Computed values

When the reaction [C4H9O3P]H* + HfCl4 → [C4H9O3P]HfCl3* + HCl at a full inhibitor layer of butylphosphonic acid (bound by BuPO3H2 + OH* → PC4H10O3* + H2O; 3.4 per nm²), less one molecule per cell, on amorphous SiO$_2$ surface bearing 4.1 OH groups per nm² (1.45 nm² cell, gas at 10 Pa) is calculated with transition-state theory on r2SCAN+rVV10 (remark: not checked against measurements; from a constrained structure, not a true saddle; one patch of a glass that a learned potential made; the constraint may raise the top; the products lie above the transition state; the slab has a lower form; with estimated vibrations), the Arrhenius activation energy of the reaction from the adsorbed state (250 °C) is 0.55 eV, the log10 of the prefactor of the reaction from the adsorbed state in s⁻¹ (250 °C) is 13.1, the log10 of the rate constant of the reaction from the adsorbed state in s⁻¹ (250 °C) is 7.8 and the log10 of the reaction probability per collision (250 °C) is 0.0.